PET-OMAD-S (machine-learned potential) predicts that HfTi2Rh4In (space group C2/m) (remark: doubtful: the cell and its end members may not have kept one structure) has an energy relative to the composition-weighted average of Hf₃Rh₄In and Ti₃Rh₄In in their R3̄m forms of 11.77 meV/atom.